Computed values

crystal; case; theory; remark; total energy relative to the wurtzite-structure film [meV per formula unit]
AlN, layered hexagonal, buckling suppressed by constraint, cation-site dopants Mg (16.7%) and Hf (16.7%); epitaxially strained to the (0001) plane of the wurtzite phase at -3% biaxial strain, single Al32Mg8Hf8N48 SQS; DFT (PBEsol); not checked against measurements; 447.2